DFT results

ordered Cd0.25Hg0.75Se (space group R3m) (at p = 0.5 GPa) was studied in Stillinger-Weber (force field), where its volume per atom equals 28 A^3/atom.